Simulation summary

ZB GaAs, interstitial palladium atom (Pd(i)) by DD-RSH-CAM (remark: this charge state isn't settled) -> distance from the Pd atom to its nearest neighbour, As (charge +1) 2.47 Å